Relaxed structures from a DFT study of Ge on Cd's site in CdTe (F-43m)

They can include metastable forms, forms that only their symmetry keeps from distorting, and reference structures, such as a clean host or a free molecule. Many lattices were held, and may come from another functional. Learned potentials proposed many of the starting structures, and made any amorphous part.

A supercell with the defect (107 Cd, 1 Ge and 108 Te atoms, charge +2), relaxed in r2SCAN:
216
Lattice="0 0 19.6721 0 19.6724 0 -19.6724 0 0" pbc="T T T"
Cd -13.057 0 0
Cd -6.616 0 0
Ge 0.001 0.002 -0.001
Cd -9.836 3.288 0
Cd -13.13 6.543 0.005
Cd 0 6.617 0
Cd -16.384 9.836 0
Cd -9.836 9.837 0
Cd -3.289 9.836 0
Cd -6.542 13.13 0.005
Cd 0 13.057 0
Cd -9.837 16.384 0
Cd -3.301 3.301 0.089
Cd -16.372 16.372 0.089
Te -18.137 1.534 1.534
Te -1.53 18.14 1.533
Te -11.463 1.645 1.646
Te -4.951 1.635 1.635
Te -14.79 4.881 1.64
Te -8.196 4.922 1.636
Te -1.635 4.951 1.635
Te -18.026 8.208 1.646
Te -11.485 8.188 1.633
Te -4.922 8.196 1.636
Te -14.75 11.476 1.636
Te -8.187 11.485 1.633
Te -1.645 11.463 1.646
Te -18.036 14.721 1.636
Te -11.476 14.75 1.637
Te -4.88 14.791 1.639
Te -14.721 18.037 1.636
Te -8.208 18.026 1.646
Cd -9.836 0 3.288
Cd -3.301 0.089 3.301
Cd -13.109 3.278 3.278
Cd -6.579 3.299 3.299
Cd -0.09 3.302 3.302
Cd -16.394 6.563 3.279
Cd -9.84 6.564 3.28
Cd -3.299 6.579 3.299
Cd -13.108 9.833 3.28
Cd -6.564 9.84 3.279
Cd 0 9.836 3.288
Cd -16.373 13.094 3.299
Cd -9.832 13.109 3.28
Cd -3.277 13.11 3.277
Cd -19.584 16.373 3.3
Cd -13.094 16.373 3.299
Cd -6.563 16.395 3.278
Cd -16.372 19.583 3.301
Te -14.791 1.638 4.881
Te -8.195 1.636 4.922
Te -18.033 4.881 4.882
Te -11.479 4.914 4.915
Te -4.92 4.92 4.92
Te -14.758 8.193 4.915
Te -8.197 8.198 4.916
Te -1.636 8.195 4.922
Te -18.036 11.476 4.922
Te -11.474 11.475 4.917
Te -4.913 11.48 4.914
Te -14.752 14.751 4.921
Te -8.192 14.758 4.914
Te -1.637 14.792 4.88
Te -11.476 18.036 4.922
Te -4.88 18.033 4.881
Te -1.634 1.635 4.952
Te -18.036 18.037 4.952
Cd -13.13 0.004 6.542
Cd -19.668 6.542 6.542
Cd -0.004 13.13 6.542
Cd -6.542 19.667 6.542
Cd 0 0 6.615
Cd -16.394 3.278 6.563
Cd -9.84 3.28 6.563
Cd -3.299 3.3 6.578
Cd -13.116 6.556 6.556
Cd -6.563 6.563 6.562
Cd -16.392 9.832 6.564
Cd -9.836 9.837 6.556
Cd -3.28 9.84 6.563
Cd -13.109 13.11 6.563
Cd -6.556 13.117 6.555
Cd -16.373 16.373 6.579
Cd -9.832 16.392 6.563
Cd -3.277 16.394 6.562
Te -18.027 1.646 8.209
Te -11.485 1.633 8.187
Te -4.922 1.636 8.195
Te -14.758 4.914 8.193
Te -8.197 4.916 8.198
Te -1.636 4.922 8.196
Te -18.039 8.187 8.188
Te -11.477 8.195 8.195
Te -4.916 8.197 8.197
Te -14.756 11.475 8.198
Te -8.195 11.477 8.195
Te -1.633 11.485 8.187
Te -18.036 14.75 8.196
Te -11.474 14.756 8.198
Te -4.913 14.758 8.193
Te -14.75 18.036 8.196
Te -8.187 18.039 8.187
Te -1.645 18.027 8.209
Cd -16.384 0 9.836
Cd -9.836 -0.001 9.836
Cd -3.288 0 9.836
Cd -13.109 3.28 9.832
Cd -6.564 3.28 9.839
Cd 0 3.289 9.836
Cd -16.392 6.564 9.832
Cd -9.836 6.556 9.836
Cd -3.28 6.564 9.839
Cd -13.116 9.837 9.836
Cd -6.556 9.836 9.836
Cd 0 9.837 9.836
Cd -16.393 13.109 9.84
Cd -9.836 13.116 9.836
Cd -3.28 13.109 9.832
Cd -13.109 16.392 9.84
Cd -6.564 16.392 9.832
Cd 0 16.384 9.836
Te -14.75 1.636 11.477
Te -8.187 1.633 11.485
Te -1.646 1.646 11.464
Te -18.036 4.922 11.477
Te -11.474 4.916 11.475
Te -4.914 4.914 11.479
Te -14.756 8.198 11.475
Te -8.195 8.195 11.477
Te -1.633 8.187 11.485
Te -18.039 11.485 11.485
Te -11.477 11.477 11.477
Te -4.916 11.475 11.475
Te -1.636 14.75 11.477
Te -14.758 14.758 11.48
Te -8.197 14.756 11.475
Te -18.027 18.027 11.464
Te -11.485 18.039 11.485
Te -4.922 18.036 11.476
Cd -6.543 0.004 13.13
Cd 0 0 13.057
Cd -16.373 3.3 13.094
Cd -9.833 3.28 13.108
Cd -3.279 3.279 13.108
Cd -0.005 6.543 13.13
Cd -13.109 6.563 13.109
Cd -6.557 6.556 13.116
Cd -16.393 9.84 13.109
Cd -9.836 9.837 13.116
Cd -3.28 9.833 13.108
Cd -19.668 13.13 13.13
Cd -13.117 13.117 13.117
Cd -6.563 13.11 13.109
Cd -16.395 16.394 13.109
Cd -9.84 16.393 13.108
Cd -3.299 16.373 13.093
Cd -13.13 19.668 13.13
Te -18.038 1.635 14.721
Te -1.635 18.038 14.721
Te -11.476 1.636 14.75
Te -4.881 1.639 14.791
Te -14.752 4.92 14.752
Te -8.193 4.914 14.758
Te -1.64 4.882 14.791
Te -18.036 8.196 14.75
Te -11.474 8.198 14.756
Te -4.914 8.193 14.758
Te -14.758 11.479 14.759
Te -8.197 11.475 14.756
Te -1.636 11.476 14.75
Te -18.033 14.791 14.792
Te -11.479 14.758 14.759
Te -4.92 14.752 14.752
Te -14.791 18.033 14.791
Te -8.195 18.036 14.75
Cd -9.836 0 16.384
Cd -16.37 0.091 16.37
Cd -19.583 3.302 16.37
Cd -13.093 3.3 16.373
Cd -6.564 3.278 16.394
Cd -16.373 6.579 16.373
Cd -9.833 6.564 16.392
Cd -3.28 6.564 16.394
Cd -13.109 9.84 16.392
Cd -6.564 9.833 16.392
Cd 0 9.836 16.384
Cd -16.395 13.109 16.395
Cd -9.84 13.109 16.393
Cd -3.299 13.094 16.373
Cd -13.11 16.394 16.394
Cd -6.578 16.373 16.373
Cd -0.09 16.371 16.37
Cd -3.301 19.584 16.371
Te -14.72 1.635 18.038
Te -8.208 1.645 18.027
Te -11.476 4.922 18.037
Te -4.881 4.881 18.033
Te -18.037 4.951 18.037
Te -14.75 8.196 18.036
Te -8.187 8.187 18.039
Te -1.645 8.208 18.027
Te -18.027 11.463 18.027
Te -11.485 11.485 18.039
Te -4.922 11.477 18.036
Te -1.634 14.72 18.038
Te -14.792 14.791 18.034
Te -8.195 14.75 18.036
Te -11.464 18.027 18.027
Te -4.951 18.038 18.037
Te -1.534 1.535 18.138
Te -18.138 18.14 18.14
Cd -16.37 3.303 19.581
Cd -3.302 16.371 19.582
Cd -6.543 6.543 19.668
Cd -13.13 13.13 19.668
